Crystal	Symmetry	expt.	Functional	Result
ordered Ta0.5Nb0.5N	Pmma, no. 51	-	PBE	lattice constant a 5.596 Å; lattice constant b 2.977 Å; lattice constant c 5.154 Å
AlPO4	P21	AlPO4 (berlinite, P3121): density 2.62 g/cm³ (298 K)	PBE	lattice constant a 5.082 Å; lattice constant b 8.498 Å; lattice constant c 5.162 Å; density 2.087 g/cm³; mean distance to the nearest neighbour 1.579 Å; β of the conventional cell 119.5 °